Simulation summary

[DFT-r2SCAN] PrFe2P2 (I4/mmm, no. 139): atomic volume = 16.5 Å³/atom